First-principles data

| crystal | symmetry | system | theory | ionization energy [eV] |
|---|---|---|---|---|
| Co2P2O7 | C2/m | (110) surface, 15.0 Å film | HSE12 | 8.22 |